First-principles data

BaCu2(TeO3)2Cl2 (P21) by r2SCAN and HSE06 -> clamped-ion dielectric permittivity ε(∞) 3.74, ε0 − ε∞ 6.18, optical refractive index 1.93, n_max − n_min 0.024, below-gap reflectance 0.101, αel 26.1 Å³ per formula unit
podlesnoite (BaCa2(CO3)2F2) by hybrid DFT (HSE06) -> clamped-ion dielectric permittivity ε(∞) 2.49, optical refractive index 1.58, n_max − n_min 0.107, below-gap reflectance 0.050, αel 13.6 Å³ per formula unit; vs expt.: refractive index 1.614 (podlesnoite, at 589 nm, greatest principal value)